Compound; Symmetry; Method; Formation energy [eV per atom]
SnPSe; Immm; r2SCAN+SOC; 0.02